[PBE] K2 Nb1 O6 Ta1 [#123], -1.2% uniaxial strain along [001]: atomic volume = 12.9 Å³ per atom